PtLa2Si2 (No. 12)
functional: r2SCAN meta-GGA
magnetic moment per atom: 0.05 μ_B/atom

FeMnNiS3 (No. 11)
functional: r2SCAN+rVV10
magnetic moment per atom: 0.00 μ_B/atom

FeICl5 (No. 15)
functional: r2SCAN+U+rVV10
magnetic moment per atom: 0.57 μ_B/atom

YBiFe6B8O24 (No. 3)
functional: r2SCAN+U
magnetic moment per atom: 0.00 μ_B/atom

GdTl3I6 (No. 5)
functional: r2SCAN+rVV10
magnetic moment per atom: 0.70 μ_B/atom

UAc3Cs3Se8 (No. 166)
functional: r2SCAN+rVV10
magnetic moment per atom: 0.00 μ_B/atom

PuBi2O4Te (No. 123)
functional: r2SCAN meta-GGA
magnetic moment per atom: 0.52 μ_B/atom

Co2W (No. 194)
functional: r2SCAN meta-GGA
magnetic moment per atom: 1.15 μ_B/atom

FrMgVF6 (Imma)
functional: r2SCAN+U
magnetic moment per atom: 0.00 μ_B/atom

La2NiO3F2 (Cccm)
functional: r2SCAN+U
magnetic moment per atom: 0.00 μ_B/atom

Sr3Ir2O9 (R-3c)
functional: r2SCAN meta-GGA
magnetic moment per atom: 0.00 μ_B/atom

Zn3P6N12Cl (No. 160)
functional: r2SCAN meta-GGA
magnetic moment per atom: 0.05 μ_B/atom

Cr2FeZnN (P4/mmm)
functional: r2SCAN meta-GGA
magnetic moment per atom: 0.00 μ_B/atom

ZnAg2F5 (No. 63)
functional: r2SCAN meta-GGA
magnetic moment per atom: 0.00 μ_B/atom

RePb2F8 (No. 2)
functional: r2SCAN+rVV10
magnetic moment per atom: 0.00 μ_B/atom

Sr2CrPt4Ge3 (P-4m2)
functional: r2SCAN meta-GGA
magnetic moment per atom: 0.00 μ_B/atom

PuIn2KI6 (No. 146)
functional: r2SCAN+U
magnetic moment per atom: 0.50 μ_B/atom

Ni9Nb2Y (No. 166)
functional: r2SCAN meta-GGA
magnetic moment per atom: 0.21 μ_B/atom

FeLaSi (No. 129)
functional: r2SCAN meta-GGA
magnetic moment per atom: 0.00 μ_B/atom

PdCoSrGe2 (No. 119)
functional: r2SCAN meta-GGA
magnetic moment per atom: 0.00 μ_B/atom

Al5Co6V (No. 65)
functional: r2SCAN meta-GGA
magnetic moment per atom: 0.00 μ_B/atom

SrLa2Fe2O7 (I4mm)
functional: r2SCAN+U
magnetic moment per atom: 0.00 μ_B/atom

PuLaLi2O2Se2 (No. 99)
functional: r2SCAN meta-GGA
magnetic moment per atom: 0.62 μ_B/atom

Rb3OsO6H2 (No. 11)
functional: r2SCAN meta-GGA
magnetic moment per atom: 0.08 μ_B/atom

Ni12FeTi3 (No. 123)
functional: r2SCAN meta-GGA
magnetic moment per atom: 0.00 μ_B/atom

RhRuF6 (R-3)
functional: r2SCAN meta-GGA
magnetic moment per atom: 0.00 μ_B/atom

RhAgNa2O4 (No. 10)
functional: r2SCAN meta-GGA
magnetic moment per atom: 0.00 μ_B/atom

Cr2TaB4 (No. 71)
functional: r2SCAN meta-GGA
magnetic moment per atom: 0.00 μ_B/atom

NpYTl2Cl8 (No. 10)
functional: r2SCAN+rVV10
magnetic moment per atom: 0.33 μ_B/atom

C15 Laves phase CeMg2 (Fd-3m)
functional: r2SCAN meta-GGA
magnetic moment per atom: 0.00 μ_B/atom

ZnMo2Ti6 (No. 12)
functional: r2SCAN meta-GGA
magnetic moment per atom: 0.37 μ_B/atom

AmCrTeO6 (No. 163)
functional: r2SCAN+U
magnetic moment per atom: 0.00 μ_B/atom